First-principles data

crystal & symmetry & case & expt. & theory & remark & net magnetic moment [μB per atom] \\
\hline
orthorhombic Gd$_{4}$PtHg$_{2}$Ga & No. 47 & -0.75% [010] uniaxial strain & - & HISS & - & 3.65 \\
YNiO2 & P4/mmm & on the lattice of LaNiO2 & - & AM05+U & doubtful & 0.01 \\
TaMnSe5 & P21/m & spins alternating (010) planes & - & hybrid DFT (HSE06) & - & 0.00 \\
L12 FePt$_{3}$ & No. 221 & - & FePt3 (disordered fcc, Fm-3m): saturation moment per atom = 1 μB (disordered by cold working, low temperature) & DFT (r2SCAN) & not the ground state & 1.25 \\
tetragonal Sc$_{2}$FeTl$_{4}$Sn$_{2}$ & No. 139 & - & - & DFT-PBEsol & - & 0.10 \\
cubic LuV$_{4}$Cu$_{3}$O$_{12}$ & No. 204 & - & - & mTASK & - & 0.10 \\
tetragonal InFeIr$_{2}$ & No. 123 & P4/mmm atomic arrangement with 67% mixed pairs & - & DFT (r2SCAN) & - & 1.10 \\
Na2BaMnP2O8 & P-3m1 & - & - & r2SCAN50 & - & 0.36 \\
FeCoPd6 & P4/mmm & -2.25% biaxial strain in the (001) plane & - & DFT (r2SCAN) & - & 0.94 \\
Fe5Mn3 & I4/mmm & - & - & DFT-PBEsol & - & 1.62 \\
ScFe4Ga & F-43m & spins tetrahedral & - & DFT-PBEsol & - & 0.00 \\
Fe$_{3}$HoB$_{2}$ & P6/mmm & - & - & MGGAC & doubtful: a reported test of magnetic order or of stability may not show what is said of it & 1.46 \\